Calculated properties

Formula; System; Method; Remark; Energy relative to 0.75 rutile TiO2 + 0.125 corundum Al2O3 [meV per formula unit]
rutile TiO2 with 4 Al for Ti and 2 O vacancies in 16 formula units; lowest arrangement found, stress-free; HSE06 on r2SCAN+rVV10 geometries; not checked against measurements; 140.5